Simulation summary

We ran PBEsol on a (11-20) film of Mn2FeCo (about 7 Å thick, with Ti for the outermost Mn) (remark: doubtful) and found that its work function φ is 3.80 eV.
We ran PBEsol on Hf6CN5(100) [C2/m, monoclinic] (13.5 Å film) and found that its work function φ is 2.24 eV.
When the (0001) surface of Ta3S4 [P63/m] (5.0 Å film) is calculated with r2SCAN, the work function φ is 4.21 eV.
We ran HSEsol on ordered Ba0.75Sr0.25(11-20) [P-6m2, hexagonal] (6.4 Å film) and found that its work function φ is 2.38 eV.
We ran r2SCAN on Cu2InSe2S(010) [Cc, monoclinic] (5.9 Å film) and found that its work function φ is 5.70 eV.
We ran WC on Y3Au2Ag3(10-10) [P-62m, hexagonal] (19.1 Å film) and found that its work function φ is 2.97 eV.
We ran HISS on ordered IrIn0.2Ga0.8(110) [P4/mmm, tetragonal] (8.5 Å film) and found that its work function φ is 5.11 eV.
We ran PBEsol+SOC on the (11-20) surface of SmTlSe2 [R-3m] (4.2 Å film) and found that its work function φ is 4.77 eV.
We ran LDA on a (100)-oriented film of CaScTaIr2 (about 9 Å thick, with Ru for the outermost Ir) and found that its work function φ is 3.18 eV.
We ran r2SCAN on La3Zn2(110) [I4/mmm, tetragonal] (7.9 Å film) and found that its work function φ is 2.97 eV.
We ran PBEsol on the (100) surface of Cu8GaAl2 [P-1] (7.1 Å film) and found that its work function φ is 4.39 eV.
When a (110)-oriented film of MgScZr2 (about 9 Å thick) is calculated with HISS+SOC, the work function φ is 3.54 eV.